Zr2Hf4Se7S5, isolated sheet
functional: PET-MAD-S 1.6 (machine-learned potential)
mixing enthalpy ΔH_mix with respect to Hf2ZrS6 and Hf2ZrSe6 in the same 2D structure: 1.775 meV atom⁻¹

ZrHf2SeS5, isolated sheet
functional: HSE03
remark: doubtful: it includes the strain energy of another functional's geometry
mixing enthalpy ΔH_mix with respect to Hf2ZrS6 and Hf2ZrSe6 in the same 2D structure: -0.714 meV atom⁻¹